| crystal | system | theory | remark | average zinc Born charge along a [e] | ⟨Z*bb⟩ of Zn [e] | Born effective charge along c averaged over all Zn ions [e] | average oxygen Born charge along a [e] | ⟨Z*bb⟩ of O [e] | Born effective charge along c averaged over all O ions [e] |
|---|---|---|---|---|---|---|---|---|---|
| zinc- and antimony-doped TiO2 anatase (1 Zn and 2 Sb in place of titanium in 8 formula units) | space group P2, fully optimized lattice, most stable atomic arrangement found, axes referred to ideal anatase with a ≤ b | PBEsol on r2SCAN+rVV10 geometries | not checked against measurements | 2.65 | 2.65 | 2.65 | -2.67 | -2.67 | -2.39 |